| Compound | Symmetry | Theory | Remark | Mixing energy relative to La4SbTe2Se and La4SbTe2S in the P2/m structure [meV/atom] |
|---|---|---|---|---|
| La8Sb2Te4SeS | C2/m, monoclinic | r²SCAN+SOC | doubtful: it includes the strain energy of another functional's geometry | 0.534 |